DFT results

According to r2SCAN+rVV10 with HSE06 band edges, a PdTe2(0001) [P-3m1] contact on MgI2(0001) [P-3m1] (remark: this method failed a lab check: a barrier's change between two metals on one substrate) has an n-type barrier height of 1.99 eV and a p-type barrier height of 2.15 eV.
At the r2SCAN+rVV10 level, Zr2InN(0001) [P63/mmc] deposited on GeO2(100) [P42/mnm] shows a shortest interatomic distance across the interface of 2.09 Å and a dipole potential step across the interface of -1.09 eV.